Computed values

Formula	Space group	Case	expt.	Method	Calculated band gap [eV]
Cd2Zn4Se4STe	P1, no. 1	in the Mg2Zn4Se4STe lattice	-	DD-r2SCANH	2.69
Nb2Mo3N5	P-6m2, no. 187	-	-	HSE06	0.00
Zn2HfO4	Cmmm, no. 65	-	-	MS2	2.43
CrB-type NiB	-	sheared by +4.5% between the [100] and [010] axes	unstrained NiB (Cmcm): band gap = 0 eV (metallic, no gap)	HSE06	0.00
NbPtPd4	P2/m	-	-	PBEsol	0.00
ZrNi6Al	P4/mmm, no. 123	biaxially strained by +3% in the (110) plane	-	vdW-DF-cx	0.00
zincblende GaAs	F-43m, no. 216	sheared by +1.5% between the [110] and [001] axes	unstrained GaAs (cubic, F-43m): band gap = 1.42 eV (direct)	HSE06	1.33
Cd3HgSe2Te2	P3m1	-	-	AM05	0.00